Calculated properties

Calculations on Ta4MoRuC2N4 [Cm] with DFT-HSE06 (remark: doubtful: it includes the strain energy of another functional's geometry) yield an energy of mixing from Ta2MoCN2 and Ta2RuCN2 in the Pm structure of 19.19 meV/atom.